PET-MAD-S 1.6+D3(BJ) (machine-learned potential) run on ordered FrCs₀.₅K₁.₅I₃ (No. 12) finished: G_Hill = 6.27 GPa, Young's modulus (Voigt–Reuss–Hill average) = 15.66 GPa, Poisson's ratio (Hill) = 0.249, speed of sound (longitudinal, polycrystalline) = 2.182 km/s, transverse acoustic velocity v_T in polycrystalline form = 1.262 km/s, Debye temperature from elastic constants = 112.3 K
SevenNet-0 (machine-learned potential) run on Pb₂HfGeN₄ (No. 8) finished: G_Hill = 24.59 GPa, Young's modulus (Voigt–Reuss–Hill average) = 65.52 GPa, Poisson's ratio (Hill) = 0.332, speed of sound (longitudinal, polycrystalline) = 3.309 km/s, transverse acoustic velocity v_T in polycrystalline form = 1.659 km/s, Debye temperature from elastic constants = 216.5 K
DFT-PBEsol run on In4B2N4AsP (Cm) finished: G_Hill = 60.24 GPa, Young's modulus (Voigt–Reuss–Hill average) = 156.8 GPa, Poisson's ratio (Hill) = 0.301, speed of sound (longitudinal, polycrystalline) = 5.854 km/s, transverse acoustic velocity v_T in polycrystalline form = 3.122 km/s, Debye temperature from elastic constants = 426.9 K
MACE-MPA-0 (machine-learned potential) run on LaNbSe₄ (No. 15) finished: G_Hill = 13.35 GPa, Young's modulus (Voigt–Reuss–Hill average) = 36.23 GPa, Poisson's ratio (Hill) = 0.356, speed of sound (longitudinal, polycrystalline) = 3.276 km/s, transverse acoustic velocity v_T in polycrystalline form = 1.548 km/s, Debye temperature from elastic constants = 172.4 K
PET-OMAD-S (machine-learned potential) run on YBiV₂O₈ (No. 119) finished: G_Hill = 41.73 GPa, Young's modulus (Voigt–Reuss–Hill average) = 112.6 GPa, highest zone-center phonon frequency of the computed cell = 871.1 1/cm, excess enthalpy over a mechanical mixture of I41/amd BiVO₄ and I41/amd YVO₄ = 5.052 meV per atom, Poisson's ratio (Hill) = 0.349, speed of sound (longitudinal, polycrystalline) = 5.806 km/s
DFT (LDA) run on Ag₂ZnGeSe₂Te₂ (No. 5) finished: G_Hill = 17.39 GPa, Young's modulus (Voigt–Reuss–Hill average) = 47.35 GPa, Poisson's ratio (Hill) = 0.362, speed of sound (longitudinal, polycrystalline) = 3.640 km/s, transverse acoustic velocity v_T in polycrystalline form = 1.694 km/s, Debye temperature from elastic constants = 191.1 K
PET-OMAD-S (machine-learned potential) run on CdAlSbSe (No. 160) finished: G_Hill = 20.43 GPa, Young's modulus (Voigt–Reuss–Hill average) = 53.92 GPa, elastic modulus C11 = 81.63 GPa, elastic modulus C12 = 35.41 GPa, elastic modulus C13 = 31.42 GPa, elastic modulus C33 = 88.96 GPa
DFT-PBEsol run on LiBSnO₄ (No. 82) finished: G_Hill = 40.84 GPa, Young's modulus (Voigt–Reuss–Hill average) = 104.9 GPa, elastic modulus C11 = 146.9 GPa, elastic modulus C12 = 46.92 GPa, elastic modulus C13 = 61.41 GPa